r²SCAN run on Zr2IrZn (P21/m) finished: theoretical density = 9.75 g cm⁻³, energy relative to competing phases = -15 meV atom⁻¹, E_coh = 5.69 eV/atom, total DOS at the Fermi energy = 0.44 per eV per atom
r²SCAN run on film of Ni₃Tc on zirconia (remark: a learned potential made the glass; this method failed a lab check: effective work function on HfO₂) finished: effective work function = 4.40 eV
r²SCAN+rVV10 run on hexagonal Ru₇B₃(0001)/fcc copper(111) junction finished: ideal work of separation (W_sep) = 3.82 J/m², shortest film–substrate distance = 2.46 Å, work function difference (Ru₇B₃ minus Cu) = -0.239 eV
r²SCAN+rVV10 run on P2/c InNbO4(010) on P63mc ZnO(10-10) finished: ideal work of separation (W_sep) = 1.86 J/m², shortest film–substrate distance = 1.98 Å, interfacial dipole shift = -0.179 eV
r²SCAN+rVV10 run on Fm-3m Ag(110) on R-3m CaCN2(11-20), fit 3 (remark: this method failed a lab check: work of separation) finished: ideal work of separation (W_sep) = 0.696 J/m²
r²SCAN+rVV10 with HSE06 band edges run on fcc copper(100)/tetragonal magnesium silicon arsenide (001) Schottky contact (remark: this method failed a lab check: a barrier's change between two metals on one substrate) finished: electron Schottky barrier = 1.09 eV, hole Schottky barrier = 0.667 eV
r²SCAN+rVV10 run on cubic cesium hexachloroplatinate (100)/tetragonal Ca₄Sb₂O(001) junction finished: ideal work of separation (W_sep) = 0.177 J/m², shortest film–substrate distance = 3.03 Å, interfacial dipole shift = -0.475 eV
r²SCAN+rVV10 with HSE06 band edges run on titanium dioxide (100) [P4₂/mnm] deposited on trigonal silica(101̄1), coincidence cell 2 finished: conduction band offset Ec(TiO₂) − Ec(SiO₂) = -3.55 eV
r²SCAN+rVV10 run on rhombohedral antimony(0001)/rhombohedral thallium antimony telluride (0001) junction finished: shortest film–substrate distance = 3.30 Å, interfacial dipole shift = 0.614 eV
r²SCAN+rVV10 run on Pm-3m CoAl(110) on Pm-3m RuAl(110) finished: ideal work of separation (W_sep) = 4.15 J/m², shortest film–substrate distance = 2.34 Å, work function difference (CoAl minus RuAl) = 0.172 eV
r²SCAN+rVV10 run on P63/mmc Mg(10-10) on Pmn21 Cu3PSe4(010), fit 2 finished: shortest film–substrate distance = 2.54 Å, interfacial dipole shift = -1.17 eV
r²SCAN+rVV10 run on I4/mmm Ba2ZrS4(001) on P-4m2 AlGaAs2(001) [zincblende (100)] finished: ideal work of separation (W_sep) = 0.600 J/m², shortest film–substrate distance = 2.34 Å, interfacial dipole shift = -1.96 eV